{"formula": "PbMg5Se4Te2", "sg": "P3m1", "xc": "DFT (PBEsol)", "mean electron mass [m_e]": 0.85}
{"formula": "ZnH12TeO9", "sg": "R3", "xc": "TASK", "remark": "doubtful", "mean electron mass [m_e]": 2.23}
{"formula": "C12H4F4Cl2O2", "sg": "P-1", "xc": "optPBE-vdW", "remark": "doubtful", "mean electron mass [m_e]": 2.69}
{"formula": "TeAsI", "sg": "P21/m", "case": "+2.4% biaxial strain in the (100) plane, other dimensions held", "xc": "HSE06+D3", "mean electron mass [m_e]": 0.30}
{"formula": "potassium metaarsenate", "sg": "Immm", "xc": "mBEEF", "mean electron mass [m_e]": 0.60}
{"formula": "Bi3SbV4O16", "sg": "P2", "case": "biaxially strained by +0.8% in the (100) plane", "xc": "r2SCAN meta-GGA", "mean electron mass [m_e]": 1.55}
{"formula": "C2H12N12O4", "sg": "C2/c", "xc": "r2SCAN+D3(BJ)", "mean electron mass [m_e]": 7.14}
{"formula": "AgC4N3", "sg": "Ima2", "case": "+1.6% biaxial strain in the (010) plane, other dimensions held", "xc": "r2SCAN+D3(BJ)", "remark": "doubtful", "mean electron mass [m_e]": 3.73}
{"formula": "magnesium acetylide", "sg": "P4_2/mnm", "case": "biaxially strained by -0.75% in the (110) plane", "xc": "HSE06 hybrid DFT", "mean electron mass [m_e]": 0.41}
{"formula": "KLiCd3O4", "sg": "Cm", "case": "on the lattice of KLiZn3O4", "xc": "r2SCAN meta-GGA", "mean electron mass [m_e]": 0.31}
{"formula": "FrKNaAs", "sg": "P-3m1", "xc": "r2SCAN meta-GGA", "remark": "doubtful: the gap is so narrow that the bands may be inverted", "mean electron mass [m_e]": 0.10}
{"formula": "HfTi2SiC4", "sg": "P3m1", "xc": "DFT-LDA", "mean electron mass [m_e]": 0.64}
{"formula": "Cs2AlGaC4O12", "sg": "P-1", "xc": "HSE06 hybrid DFT", "mean electron mass [m_e]": 1.23}
{"formula": "GaBP2", "sg": "P-4m2", "xc": "r2SCAN meta-GGA", "mean electron mass [m_e]": 0.26}
{"formula": "InSH", "sg": "Pm", "case": "ε_[001] = +1%, uniaxial", "xc": "r2SCAN+D3(BJ)", "mean electron mass [m_e]": 0.33}
{"formula": "Sr3As2O8", "sg": "R-3m", "case": "at the lattice parameters of Sr3Nb2O8", "xc": "mBJ", "mean electron mass [m_e]": 0.49}
{"formula": "wurtz-kesterite Ag2ZnSiS4", "case": "ε_[010] = +1.5%, uniaxial", "xc": "r2SCAN meta-GGA", "mean electron mass [m_e]": 0.22}
{"formula": "beta-TaNO", "case": "under 20 GPa", "xc": "r2SCAN+SOC", "mean electron mass [m_e]": 0.73}
{"formula": "Cs4Mg2Cd2Sb3As", "sg": "Fmm2", "case": "under 2 GPa", "xc": "mBJ", "mean electron mass [m_e]": 0.26}
{"formula": "zinc-blende Si0.5Ge0.5", "sg": "F-43m", "case": "ε_[001] = +2%, uniaxial", "xc": "OFR2", "mean electron mass [m_e]": 0.28}
{"formula": "Mg4Ge3Se5Te2", "sg": "R3m", "case": "biaxially strained by -2% in the (0001) plane", "xc": "DFT (PBEsol)", "mean electron mass [m_e]": 0.23}
{"formula": "Na3MoO4", "sg": "I-42m", "xc": "TM", "mean electron mass [m_e]": 1.56}
{"formula": "Cd3Mg3S2Se4", "sg": "P3m1", "case": "-3% strain along [11-20], no Poisson relaxation", "xc": "HSE06 hybrid DFT", "mean electron mass [m_e]": 0.19}
{"formula": "MgCu2TiO4", "sg": "I-4", "xc": "r2SCAN meta-GGA", "mean electron mass [m_e]": 0.52}
{"formula": "Mg3Zn5S6Se2", "sg": "P3m1", "xc": "DFT (PBEsol)", "mean electron mass [m_e]": 0.19}
{"formula": "SrCaHf2O6", "sg": "P4/mmm", "xc": "DFT (PBEsol)", "mean electron mass [m_e]": 0.48}
{"formula": "LaFCl2", "sg": "R3m", "case": "ε_[1-100] = +1%, uniaxial", "xc": "PBEsol+D3", "remark": "doubtful: it relaxed to a cell whose proportions differ from the given one's by over 8%", "mean electron mass [m_e]": 7.89}
{"formula": "C14H8S2", "sg": "P21/c", "xc": "HSE06+D3", "mean electron mass [m_e]": 2.00}
{"formula": "MgB2Te4", "sg": "I4/m", "xc": "HSE06 hybrid DFT", "mean electron mass [m_e]": 0.34}
{"formula": "InGaTe2", "sg": "P3m1", "xc": "PBEsol+D3(BJ)", "remark": "doubtful: the gap is so narrow that the bands may be inverted", "mean electron mass [m_e]": 0.07}
{"formula": "Cs4Au2AsP", "sg": "Amm2", "case": "ε_[100] = -2.4%, uniaxial", "xc": "TASK", "mean electron mass [m_e]": 0.42}
{"formula": "B8 barium oxide", "xc": "r2SCAN meta-GGA", "mean electron mass [m_e]": 0.56, "measured": "BaO (phase not stated): electron mass = 0.86 m_e (500 to 700 K, polaron, Hall mobility)"}